trigonal BiZnCaH (P3m1, #156) was studied in HSE06 hybrid DFT, where its E_form equals -0.48 eV per atom.
A 2D sheet of ZnPbSeTe (bilayer, 180° twist, Se above a hollow site) was studied in HSE06+D3, where its calculated band gap equals 1.48 eV.
tetragonal ordered SrAl0.5In0.5Bi2 (P4/mmm, #123) (superlattice period 1 + 1) was studied in r²SCAN+D4, where its E_form equals -0.39 eV per atom.
Within r2SCAN meta-GGA, orthorhombic AgSbSe (Pnma, #62) is found to have an average volume per atom of 29.5 Å³ per atom.